First-principles data

Q: What does r2SCAN meta-GGA give for KLi2AsS4 (I-42m, No. 121)?
A: The me* (DOS) is 0.63 m_e, the effective density of states at the conduction band edge at 300 K is 1.3e+19 cm⁻³, the gap to the next-higher conduction band is 2.17 eV, the hole mass is 2.3 m_e, the density of states effective mass of holes is 3.9 m_e and the 300 K effective density of valence-band states NV is 2e+20 cm⁻³.

Q: What does r²SCAN+rVV10 give for C4H16N10O6S (P-1, No. 2)?
A: The me* (DOS) is 4.5 m_e, the effective density of states at the conduction band edge at 300 K is 2.4e+20 cm⁻³, the gap to the next-higher conduction band is 0.00 eV, the hole mass is 3.9 m_e, the density of states effective mass of holes is 3.5 m_e and the 300 K effective density of valence-band states NV is 1.6e+20 cm⁻³.

Q: What does r2SCAN meta-GGA give for CsPF6 (cesium hexafluorophosphate) (R-3, No. 148)?
A: The me* (DOS) is 0.55 m_e, the effective density of states at the conduction band edge at 300 K is 1e+19 cm⁻³, the gap to the next-higher conduction band is 1.99 eV and the energy separation ΔE to the next valence band is 0.00 eV.

Q: What does r2SCAN meta-GGA give for Li2AgTcCl8 (C2/m, No. 12)?
A: The me* (DOS) is 3.4 m_e, the effective density of states at the conduction band edge at 300 K is 1.5e+20 cm⁻³, the energy offset of the next same-spin conduction band is 0.88 eV, the hole mass is 0.47 m_e, the density of states effective mass of holes is 1.7 m_e and the 300 K effective density of valence-band states NV is 5.5e+19 cm⁻³.

Task: estimate the r2SCAN meta-GGA result for Cs2BaCeO4 (P2/m, No. 10).
Answer: me* (DOS) 21 m_e, effective density of states at the conduction band edge at 300 K 2.4e+21 cm⁻³, gap to the next-higher conduction band 0.02 eV, hole mass 1.7 m_e, density of states effective mass of holes 4.0 m_e and 300 K effective density of valence-band states NV 2e+20 cm⁻³

Q: What does r²SCAN+U+rVV10 give for CsRb2MnBr5 (I4/mcm)?
A: The me* (DOS) is 1.6 m_e, the effective density of states at the conduction band edge at 300 K is 5.1e+19 cm⁻³, the energy offset of the next same-spin conduction band is 0.03 eV, the hole mass is 5.9 m_e, the density of states effective mass of holes is 4.3 m_e and the 300 K effective density of valence-band states NV is 2.2e+20 cm⁻³.

Task: estimate the r²SCAN+U+rVV10 result for Cs3TlMn2Br8 (P-3m1, No. 164).
Answer: me* (DOS) 5.7 m_e, effective density of states at the conduction band edge at 300 K 3.4e+20 cm⁻³, energy offset of the next same-spin conduction band 0.14 eV, hole mass 5.1 m_e, density of states effective mass of holes 5.6 m_e and 300 K effective density of valence-band states NV 3.3e+20 cm⁻³

Q: What does r²SCAN+rVV10 give for antiperovskite rubidium auride oxide (Pm-3m, No. 221)?
A: The me* (DOS) is 0.75 m_e, the effective density of states at the conduction band edge at 300 K is 1.6e+19 cm⁻³, the gap to the next-higher conduction band is 2.03 eV, the hole mass is 1.5 m_e, the density of states effective mass of holes is 6.0 m_e and the 300 K effective density of valence-band states NV is 3.7e+20 cm⁻³.

Task: estimate the r2SCAN meta-GGA result for Ca2MgO3 (Immm).
Answer: me* (DOS) 0.74 m_e, effective density of states at the conduction band edge at 300 K 1.6e+19 cm⁻³, gap to the next-higher conduction band 1.67 eV, hole mass 1.6 m_e, density of states effective mass of holes 2.2 m_e and 300 K effective density of valence-band states NV 7.9e+19 cm⁻³

Task: estimate the r²SCAN+rVV10 result for RbCrGeSe3 (P2_1/m, No. 11).
Answer: me* (DOS) 0.70 m_e, effective density of states at the conduction band edge at 300 K 1.5e+19 cm⁻³, energy offset of the next same-spin conduction band 0.06 eV, exchange splitting between the conduction band minima of the two spin channels 0.49 eV, hole mass 0.67 m_e and density of states effective mass of holes 1.5 m_e

Task: estimate the r²SCAN+rVV10 result for Eu2H2IBr (P4mm).
Answer: me* (DOS) 0.45 m_e, effective density of states at the conduction band edge at 300 K 7.5e+18 cm⁻³, energy offset of the next same-spin conduction band 0.64 eV, exchange splitting between the conduction band minima of the two spin channels 0.44 eV, hole mass 41 m_e and density of states effective mass of holes 34 m_e

Q: What does r²SCAN+rVV10 give for Cs2IrCl6 (cesium hexachloroiridate(IV)) (Fm-3m, No. 225)?
A: The me* (DOS) is 3.4 m_e, the effective density of states at the conduction band edge at 300 K is 1.6e+20 cm⁻³, the energy offset of the next same-spin conduction band is 2.38 eV, the exchange splitting between the conduction band minima of the two spin channels is 1.99 eV, the hole mass is 3.6 m_e and the density of states effective mass of holes is 4.2 m_e.

Q: What does r²SCAN+rVV10 give for Ca2SnTe3 (P-3m1)?
A: The me* (DOS) is 1.2 m_e, the effective density of states at the conduction band edge at 300 K is 3.2e+19 cm⁻³, the gap to the next-higher conduction band is 0.29 eV, the hole mass is 0.41 m_e, the density of states effective mass of holes is 0.38 m_e and the 300 K effective density of valence-band states NV is 5.9e+18 cm⁻³.

Task: estimate the r²SCAN+rVV10 result for KInCl3 (P-3, No. 147).
Answer: me* (DOS) 1.1 m_e, effective density of states at the conduction band edge at 300 K 2.8e+19 cm⁻³, gap to the next-higher conduction band 0.62 eV, hole mass 3.4 m_e, density of states effective mass of holes 3.2 m_e and 300 K effective density of valence-band states NV 1.4e+20 cm⁻³

Q: What does r²SCAN+U give for RbBe2MoF8 (R-3, No. 148)?
A: The me* (DOS) is 27 m_e, the effective density of states at the conduction band edge at 300 K is 3.5e+21 cm⁻³, the energy offset of the next same-spin conduction band is 0.00 eV, the exchange splitting between the conduction band minima of the two spin channels is 0.15 eV, the hole mass is 49 m_e and the density of states effective mass of holes is 13 m_e.

Q: What does r²SCAN+rVV10 give for C24H21F2NO3 (P1)?
A: The me* (DOS) is 6.6 m_e, the effective density of states at the conduction band edge at 300 K is 4.2e+20 cm⁻³, the gap to the next-higher conduction band is 0.05 eV, the hole mass is 42 m_e, the density of states effective mass of holes is 15 m_e and the 300 K effective density of valence-band states NV is 1.5e+21 cm⁻³.

Q: What does r²SCAN+rVV10 give for Ca2ZnBiSb (Cmc21)?
A: The me* (DOS) is 0.48 m_e, the effective density of states at the conduction band edge at 300 K is 8.5e+18 cm⁻³, the gap to the next-higher conduction band is 1.04 eV, the hole mass is 0.26 m_e, the density of states effective mass of holes is 0.48 m_e and the 300 K effective density of valence-band states NV is 8.4e+18 cm⁻³.

Q: What does r²SCAN+rVV10 give for C18H38Cl4CrO4Zn2 (P-1, No. 2)?
A: The me* (DOS) is 10 m_e, the effective density of states at the conduction band edge at 300 K is 8e+20 cm⁻³, the energy offset of the next same-spin conduction band is 1.45 eV, the exchange splitting between the conduction band minima of the two spin channels is 1.46 eV, the density of states effective mass of holes is 14 m_e and the 300 K effective density of valence-band states NV is 1.2e+21 cm⁻³.

Task: estimate the r²SCAN+rVV10 result for Fr2NbOCl5 (I4mm).
Answer: me* (DOS) 2.6 m_e, effective density of states at the conduction band edge at 300 K 1e+20 cm⁻³, gap to the next-higher conduction band 1.50 eV, hole mass 3.2 m_e, density of states effective mass of holes 5.8 m_e and 300 K effective density of valence-band states NV 3.5e+20 cm⁻³

Task: estimate the r²SCAN+rVV10 result for BeRe2O8 (beryllium perrhenate) (P-3m1, No. 164).
Answer: me* (DOS) 11 m_e, effective density of states at the conduction band edge at 300 K 9.3e+20 cm⁻³, gap to the next-higher conduction band 0.00 eV, hole mass 3.5 m_e, density of states effective mass of holes 5.3 m_e and 300 K effective density of valence-band states NV 3.1e+20 cm⁻³

Q: What does r2SCAN meta-GGA give for Y2HfO5 (C2/c, No. 15)?
A: The me* (DOS) is 5.7 m_e, the effective density of states at the conduction band edge at 300 K is 3.4e+20 cm⁻³, the gap to the next-higher conduction band is 0.29 eV, the hole mass is 2.8 m_e, the density of states effective mass of holes is 6.1 m_e and the 300 K effective density of valence-band states NV is 3.8e+20 cm⁻³.

Q: What does r²SCAN+rVV10 give for C10H10Cl6CoN2 (P-1, No. 2)?
A: The me* (DOS) is 9.5 m_e, the effective density of states at the conduction band edge at 300 K is 7.3e+20 cm⁻³, the energy offset of the next same-spin conduction band is 0.07 eV, the exchange splitting between the conduction band minima of the two spin channels is 0.02 eV, the density of states effective mass of holes is 16 m_e and the 300 K effective density of valence-band states NV is 1.6e+21 cm⁻³.

Q: What does r²SCAN+rVV10 give for Tl2ScSbTe4 (P2/m)?
A: The me* (DOS) is 0.38 m_e, the effective density of states at the conduction band edge at 300 K is 5.9e+18 cm⁻³, the gap to the next-higher conduction band is 0.10 eV, the hole mass is 0.27 m_e, the density of states effective mass of holes is 0.27 m_e and the 300 K effective density of valence-band states NV is 3.5e+18 cm⁻³.

Task: estimate the r²SCAN+rVV10 result for AgSCl (Cm, No. 8).
Answer: me* (DOS) 2.9 m_e, effective density of states at the conduction band edge at 300 K 1.3e+20 cm⁻³, gap to the next-higher conduction band 3.41 eV, hole mass 1.8 m_e, density of states effective mass of holes 2.1 m_e and 300 K effective density of valence-band states NV 7.7e+19 cm⁻³

Q: What does r²SCAN+rVV10 give for KAgCdS2 (P2/c, No. 13)?
A: The me* (DOS) is 0.61 m_e, the effective density of states at the conduction band edge at 300 K is 1.2e+19 cm⁻³, the gap to the next-higher conduction band is 0.38 eV, the hole mass is 1.1 m_e, the density of states effective mass of holes is 1.2 m_e and the 300 K effective density of valence-band states NV is 3.2e+19 cm⁻³.

Task: estimate the r²SCAN+rVV10 result for Cs2TaBr5Cl (I4mm).
Answer: me* (DOS) 2.8 m_e, effective density of states at the conduction band edge at 300 K 1.1e+20 cm⁻³, energy offset of the next same-spin conduction band 0.05 eV, hole mass 19 m_e, density of states effective mass of holes 8.2 m_e and 300 K effective density of valence-band states NV 5.9e+20 cm⁻³

Task: estimate the r²SCAN+rVV10 result for Sr2GeAs2 (P2_1/c, No. 14).
Answer: me* (DOS) 1.0 m_e, effective density of states at the conduction band edge at 300 K 2.6e+19 cm⁻³, gap to the next-higher conduction band 0.21 eV, hole mass 1.2 m_e, density of states effective mass of holes 2.0 m_e and 300 K effective density of valence-band states NV 6.8e+19 cm⁻³

Task: estimate the r²SCAN+U result for K2Fe(CO3)2 (C2/m, No. 12).
Answer: me* (DOS) 7.1 m_e, effective density of states at the conduction band edge at 300 K 4.7e+20 cm⁻³, energy offset of the next same-spin conduction band 0.06 eV, hole mass 7.2 m_e, density of states effective mass of holes 8.5 m_e and 300 K effective density of valence-band states NV 6.2e+20 cm⁻³

Q: What does r²SCAN+U give for Bi3MnO7 (Pm, No. 6)?
A: The me* (DOS) is 1.4 m_e, the effective density of states at the conduction band edge at 300 K is 4e+19 cm⁻³, the energy offset of the next same-spin conduction band is 0.37 eV, the hole mass is 12 m_e, the density of states effective mass of holes is 12 m_e and the 300 K effective density of valence-band states NV is 1e+21 cm⁻³.

Task: estimate the r²SCAN+rVV10 result for Ba2SnS4 (Ama2, No. 40).
Answer: me* (DOS) 0.67 m_e, effective density of states at the conduction band edge at 300 K 1.4e+19 cm⁻³, gap to the next-higher conduction band 0.06 eV, hole mass 1.5 m_e, density of states effective mass of holes 1.5 m_e and 300 K effective density of valence-band states NV 4.8e+19 cm⁻³

Q: What does r²SCAN+rVV10 give for Ac2NSeBr (C2/m, No. 12)?
A: The me* (DOS) is 0.46 m_e, the effective density of states at the conduction band edge at 300 K is 7.9e+18 cm⁻³, the gap to the next-higher conduction band is 1.25 eV, the hole mass is 2.1 m_e, the density of states effective mass of holes is 4.8 m_e and the 300 K effective density of valence-band states NV is 2.6e+20 cm⁻³.

Q: What does r²SCAN+rVV10 give for ordered PbI0.75Br1.25 (P3m1, No. 156)?
A: The me* (DOS) is 0.70 m_e, the effective density of states at the conduction band edge at 300 K is 1.5e+19 cm⁻³, the gap to the next-higher conduction band is 0.29 eV, the hole mass is 4.8 m_e, the density of states effective mass of holes is 2.9 m_e and the 300 K effective density of valence-band states NV is 1.3e+20 cm⁻³.